DFT results

An In atom (bonded to 5 O; 3.33 Å from the defect) at interstitial H (charge +1; as a hydroxyl; nearest metals Zn at 2.4 Å, Ga at 2.5 Å, Ga at 2.6 Å, In at 2.8 Å and In at 3.0 Å) in underdense amorphous InGaZnO₄ of density 4.75 g/cm³ was studied in HSE06 on r2SCAN geometries (remark: such values missed their lab check, which had only other elements; a learned potential made the glass; includes a lasting rearrangement of the glass), where its ¹¹⁵In nuclear quadrupole coupling constant (C_Q) equals -173 MHz.
Within LAK on r2SCAN geometries, an In atom (bonded to 5 O at 2.07 to 2.36 Å) in amorphous oxide with a metal composition of In:Ga:Zn = 10:1:1 (defect-free, melt-quenched sample 3) (remark: such values missed their lab check, which had only other elements; a learned potential made the glass) is found to have a ¹¹⁵In nuclear quadrupole coupling constant (C_Q) of -130 MHz.